Computed values

| crystal | symmetry | system | theory | remark | result |
|---|---|---|---|---|---|
| bare WC(0001), ending in W | - | reaction aniline → NHPh* + H* (by N-H scission), 0.88 nm² cell | RPBE//r2SCAN+rVV10 | r2SCAN+rVV10 missed its lab check on barriers | activation barrier (from the adsorbed state) 0.92 eV; transition-state energy (relative to the separated reactants) -0.21 eV |
| indium gallium zinc oxide | #10 | interstitial F (F$_\text{i}$), Ga and Zn ordered in rows, charge 0, spin 1/2, about Cs symmetry, nucleus: Ga with 5 O at 1.90 to 2.00 Å, 2.0 Å from the atom with the most spin | DD-PBE0 on HSE06 geometries | - | quadrupole coupling eQVzz/h of ⁶⁹Ga 10.5 MHz; net spin on the atom (in its Voronoi cell) -0.012 electrons |
| aqueous-phase OH⁻ attack cleaving the Zr–N linkage of the Zr(OH)$_{3}$-NHZr(OH)$_{3}$ cluster representing an oxidized zirconium nitride surface | - | 3 extra explicit H2O, [etchant] = 1 M, hydrolysis pathway | PBE0-D3(BJ)/SMD//B3LYP-D4 | this method missed its lab check; the change with temperature is unreliable; rough, as its top isn't a saddle; the metal has fewer neighbors than in many solids, so may react far more easily than its film; the metal may hold too few waters; ωB97M-V's barriers on metals are below measured ones; forms with a further bridge, which can be much lower, were left out | log10 of the Eyring rate per bond in s⁻¹ (80 °C, 1 mol/L of etchant) 7.0 |
| a-Al$_{2}$O$_{3}$ with a surface OH coverage of 7.2 per nm² | - | reaction [C5H7O2]* + AlMe2(OiPr) → Me* + [C5H7O2]AlMe(OiPr)* (AlMe2(OiPr) = isopropoxodimethylaluminium) at a full inhibitor layer of acetylacetone (enol) (bound by Hacac + OH* → C5H7O2* + H2O; 3.6 per nm²), 1.11 nm² supercell | r2SCAN+rVV10 | an unconfirmed saddle; one patch of a glass that a learned potential made; the slab has a lower form | reacting Al-O distance at the transition state (shorter of two) 2.04 Å; reacting Al-O distance at the transition state (longer of two) 2.16 Å; reacting C-Al distance at the transition state (shorter of two) 2.08 Å; reacting C-Al distance at the transition state (longer of two) 2.39 Å |
| non-crystalline SrTiO$_{3}$ | - | reaction Ti-O + H2O → Ti-OH + H-O of one molecule with one Ti-O bond, at one 1.96 Å bond picked for a low product, with the attacked Ti bonded to 5 O, and the leaving O to 2 Ti and 1 Sr at angles of 103° and 121° to the bond, in the product | r2SCAN+rVV10 | a learned potential made the glass; other bonds change too; the attacked bond doesn't fully break | Bader charge of the attacked Ti 2.27 e; Bader charge of the leaving O -1.37 e; Bader charge of the molecule's O -1.32 e; Bader charge of the transferred H 0.66 e |
| NiO⁻ formation by electron attachment to gas-phase NiOF with loss of a neutral fluorine atom | - | - | PBE0-D3(BJ)//ωB97X-D3(BJ) | not checked against measurements; a ground state's spin is unsure | thermochemical threshold energy at 0 K 3.08 eV |
| NaSnS2 | R-3m | r2SCAN structure | LAK + Boltzmann transport with a constant mean free path | the same calculation in r2SCAN missed its lab check; the lattice has imaginary phonons at 295 K in one or more functionals; a component's sign depends on the scattering that is assumed; so anisotropic that a polycrystal's value can lie far from the mean | ordinary weak-field Hall coefficient at 295 K (negative if electron-like) (field along a) 0.653 ×10⁻¹⁰ m³/C; ordinary weak-field Hall coefficient at 295 K (negative if electron-like) (field along c) -3.69 ×10⁻¹⁰ m³/C; ordinary weak-field Hall coefficient at 295 K (negative if electron-like) (averaged over directions) -0.794 ×10⁻¹⁰ m³/C |
| a-Ga-Zn-O (cation ratio Ga:Zn = 1:5) | - | Zn atom (neighbours O at 1.94, 1.97, 2.01 and 2.08 Å; nearest metal Zn at 2.86 Å; 4.21 Å from the defect) at interstitial H (charge 0; as H on metal; nearest metals Zn at 1.7 Å, Zn at 1.8 Å, Zn at 3.0 Å, Zn at 3.2 Å and Zn at 3.3 Å) | LAK on r2SCAN geometries | a learned potential made the glass; this form is never the stable one in HSE06 | net s spin on the atom (in its PAW sphere) -0.002 electrons; net p spin on the atom (in its PAW sphere) 0.000 electrons; net d spin on the atom (in its PAW sphere) 0.006 electrons |